{"formula": "MgRh2Al", "sg": "#225", "xc": "r2SCAN meta-GGA", "states at the Fermi level [per eV per atom]": 0.27}
{"formula": "Zr3TiIn", "sg": "Cmcm", "xc": "r2SCAN meta-GGA", "states at the Fermi level [per eV per atom]": 0.95}